{"formula": "NbMo2Al8", "case": "(100)-oriented film, about 14 Å thick (on the ordered crystal's own axes)", "xc": "r2SCAN meta-GGA", "workfunction [eV]": 3.85}
{"formula": "Pt2Al3", "case": "(11-20)-oriented film, about 8 Å thick, with Ge for the outermost Al", "xc": "r2SCAN meta-GGA", "workfunction [eV]": 4.77}
{"formula": "Ca2Cu4SiGe", "sg": "P-3m1", "case": "(10-10) surface, 7.1 Å film", "xc": "optB88-vdW", "workfunction [eV]": 3.60}
{"formula": "hexagonal TaSnSe2", "sg": "P63/mmc", "case": "(11-20) surface plane, 5.1 Å film", "xc": "DFT (PBEsol)", "workfunction [eV]": 4.64}